Simulation summary

Crystal & Symmetry & Case & Method & Remark & Result \\
\hline
PtHgPb4 & #97 & - & GGA-PBE & - & cell parameter a 7.568 Å; c 5.689 Å; mass density 12.48 g cm⁻³; average nearest-neighbor distance 3.071 Å \\
CdCoO2 & P-4m2 & -0.5% uniaxial strain along [110] & GGA-PBE & - & net magnetic moment μ 0.00 Bohr magnetons per atom \\
iron selenide & #194 & uniaxial strain ε = +0.75% along [1-100] & GGA-PBEsol & - & electronic DOS in a window of about ±0.2 eV centered on the Fermi energy 1.050 states/eV per atom; mean Fermi velocity ⟨vF⟩ 2.713 10⁵ m/s; spin polarization near the Fermi level -36.76 %; maximum local spin moment 1.763 Bohr magnetons; strain-induced change in total energy 0.285 meV/atom; uniaxial stress (tension positive) 0.788 GPa \\
Sr2AlTaO6 & P4/mmm & - & GGA-PBEsol & - & C33 294.5 GPa; C44 112.6 GPa; VRH Poisson's ratio 0.232; longitudinal wave speed cL in a polycrystal 7.157 km/s; isotropic aggregate VS 4.228 km/s; θD from elastic constants 609.1 K \\
tistarite (titanium(III) oxide) & - & uniaxial ε_[0001] = +1.5%, ε⊥ = 0 & DFT-LDA & doubtful & electronic DOS in a window of about ±0.2 eV centered on the Fermi energy 0.448 states/eV per atom \\
GeBi4Te7 & #164 & - & DFT-LDA & - & V/N 31.1 Å3/atom \\
rutile tantalum dioxide & #136 & under biaxial strain of +0.5% in the (001) plane & DFT-LDA & - & electronic DOS in a window of about ±0.2 eV centered on the Fermi energy 0.377 states/eV per atom \\
Sn2GeSeTe2 & P-3m1 & - & BLYP & - & softest optical mode frequency at q = 0 (negative if unstable) -80.36 1/cm \\